Calculated properties

A 2D sheet of ordered GaTe0.5Se0.5 (two layers, turned 180°, Se over Ga) was studied in PBE+D3(BJ) (remark: doubtful), where its ionization energy equals 4.8 eV.